Crystal  Space group  Case  Functional  Remark  Result
MnFePt2Ni12  P4/mmm  neutral H in an interstitial position, 32-atom host supercell, chemical potentials taken from the elemental phases  DFT (PBEsol)  -  defect formation energy -0.13 eV
Th3P4-type Th3Sb4  -  neutral vacancy on the Th sublattice, 28-atom supercell  HSE06 hybrid DFT  -  calculated energy separation between the highest filled and lowest empty states 0.000 eV
SnPt3SSe7  P3m1  neutral vacancy on the Se sublattice (site 5 of 7), 48-atom supercell  HSE06+D3(BJ)  -  DOS within ~0.4 eV of E_F 0.138 states/eV per atom
In3GaAl3As7  Imm2  neutral vacancy on the As sublattice (site 2 of 7), 28-atom supercell  DFT (PBEsol)  -  mean radial displacement of the defect's first coordination shell (positive outward) -0.143 Å; greatest distance moved by any host atom 0.926 Å
Ba2HfOS3  Immm  P-for-S substitution (next to 1 Hf), 1-in-15 replacement  HSE06 hybrid DFT  doubtful: it includes the strain energy of another functional's geometry  substitutional energy 3.07 eV
Cr3Ni  Pm-3n  Pt substituting for Ni, 1 in 8  r2SCAN meta-GGA  -  DOS within ~0.4 eV of E_F 1.321 states/eV per atom
ScPd6Ga2  C2/m  (010) surface, 6.7 Å film  r2SCAN meta-GGA  -  nearest-neighbor distance averaged over all atoms 2.534 Å; slab thickness between the outermost nuclei 4.747 Å; separation of the closest pair of atoms 2.445 Å
ScGe2BiTe5  R3m  -  r2SCAN meta-GGA  -  DOS within ~0.4 eV of E_F 0.214 states/eV per atom
Sc2CF2  P-3m1  two-dimensional crystal, thickness of 2 layers  r2SCAN+rVV10  -  EA 3.85 eV
Ba2ZrTaO6  Fm-3m  -  MACE-MPA-0 (machine-learned potential)  -  Hill shear modulus 75.04 GPa; Hill-averaged Young's modulus 192.5 GPa; C11 268.6 GPa; C12 86.73 GPa; C44 65.98 GPa; ν_VRH 0.282
TiHf2NbO8(100) slab  Cmmm  10.1 Å thin film  DFT (PBEsol)  -  DOS within ~0.2 eV of E_F 0.284 states/eV per atom; spin polarisation near the Fermi level 72.55 %; largest single-site spin moment (m_max) 0.467 μB
KAg3ZrSe4  P-43m  S-for-Se substitution, 1-in-16 replacement  HSE06 hybrid DFT  doubtful: it includes the strain energy of another functional's geometry  substitutional energy -0.10 eV
CoNi2InSb(11-20) slab  P-6m2  6.2 Å thin film  HSE06 hybrid DFT  -  DOS within ~0.2 eV of E_F 0.535 states/eV per atom
InAl3B2As6  P1  Pb substituting for Al (site 2 of 3), 1 in 6  WC  doubtful: it includes the strain energy of another functional's geometry  substitutional energy 2.06 eV
EuPtGe(001) slab  P2_13  6.5 Å thin film  DFT (PBEsol)  -  separation of the closest pair of atoms 2.384 Å
Ge2Sb4STe7  Cm  neutral vacancy on the Te sublattice (site 4 of 7), 42-atom host supercell, chemical potentials taken from the elemental phases  HSE06 hybrid DFT  doubtful: it includes the strain energy of another functional's geometry  defect formation energy 1.59 eV
Ti4Co3IrAs4  P-43m  -  SevenNet-l3i5+D3(BJ) (machine-learned potential)  -  bulk modulus K 145 GPa
Sn3SeTe2  P-3m1  S-for-Se substitution, 1-in-4 replacement  r2SCAN meta-GGA  doubtful: the cells may differ in a second way, such as a distortion that only some of them made, so their differences needn't come from the stated change  calculated largest gap near E_F 0.261 eV; calculated energy separation between the highest filled and lowest empty states 0.261 eV
MgZn3O4(010) slab  P2_1/m  7.5 Å thin film  HSE06 hybrid DFT  doubtful: it includes the strain energy of another functional's geometry  surface energy per unit area 1.81 J/m^2
Sc3PdGaSn  I4/mmm  -  SevenNet-l3i5 (machine-learned potential)  -  heat of formation -0.70 eV/atom
Ca6Ag5PdAl9  Cm  close pair  HSE06 hybrid DFT  doubtful: it includes the strain energy of another functional's geometry  pair interaction energy E_int (negative values indicate attraction) -0.141 eV
Mg2GeO4  R-3  -  r2SCAN meta-GGA  -  frequency of the highest optical mode at Γ in the computed cell 824.3 cm⁻¹
Ga2SeS  Pmn2_1  -  r2SCAN+D3(BJ)  -  mean atomic volume 23.1 Å³/atom
SrCaB4C4  I422  -  DFT (PBEsol)  -  heat of formation -0.31 eV/atom